## the aqueous cleavage of the Si-H bond of Si(SiH3)3-H (a cluster model of silicon) by HF2⁻, 4 further explicit waters, etchant at 1 mol/L, associative path
LC-ωPBE-D3(BJ)/SMD//B3LYP-D4 results
remark: this method missed its lab check; the change with temperature is unreliable
log10(k_Eyring/s⁻¹) per bond at 80 °C with 1 mol/L etchant: -1.2

## cleavage of the Si–Ge bond by aqueous OH⁻ in the SiH(GeH3)F-GeH3 cluster model of SiGe, associative pathway, 3 additional explicit waters, etchant concentration 1 mol/L
ωB97M-V/SMD//B3LYP-D4 results
remark: this method missed its lab check; the change with temperature is unreliable; ωB97M-V's barriers for Ge and SiGe are far above those from measured etch rates
log10(k_Eyring/s⁻¹) per bond at 80 °C with 1 mol/L etchant: 6.5

## aqueous oxidation of the Si-Si bond of SiH(OSiH3)2-SiH3 (a cluster model of silicon's native oxide) by ClO⁻, stepwise oxidative pathway, 1 M etchant, 3 added explicit waters
LC-ωPBE-D3(BJ)/SMD//B3LYP-D4 results
remark: this method missed its lab check; the change with temperature is unreliable; only the oxidant's O transfer was searched, and its Cl transfer may be much faster
log10(k_Eyring/s⁻¹) per bond at 80 °C with 1 mol/L etchant: 3.0

## H3PO4-mediated hydrolytic Ge–Ge scission of GeH(GeH3)2-GeH3, a cluster model for germanium, in water, 3 additional explicit water molecules, 1 M etchant, direct pathway without adduct formation
PBE0-D3(BJ)/SMD//B3LYP-D4 results
remark: this method missed its lab check; the change with temperature is unreliable; rough, as its top isn't a saddle; ωB97M-V's barriers for Ge and SiGe are far above those from measured etch rates
log10(k_Eyring/s⁻¹) per bond at 80 °C with 1 mol/L etchant: -16.3
log10(k_Eyring/s⁻¹) per bond at 160 °C with 1 mol/L etchant: -12.6